| compound | system | method | remark | result |
|---|---|---|---|---|
| MoH2Cp2 adsorbed on Mo(110) | - | optB88-vdW//rev-vdW-DF2 | the same calculation in rev-vdW-DF2 missed its lab check; an adsorbate's ring lies on the surface, and has nearly left its metal; some starts fell apart, so it may be short-lived | ΔE_ads (negative for stable adsorption) -4.42 eV; E_f [reference phases: Mo(s), CH₄(g), H₂(g)] 7.36 eV |
| SiH₄ on Si-terminated CoSi₂(111) pre-covered with 3.4 EtCp nm⁻² | surface cell area 1.49 nm² | rev-vdW-DF2 | this method missed its lab check on clean surfaces; the layer has a lower arrangement that the search missed | ΔE_ads (negative for stable adsorption) -0.25 eV |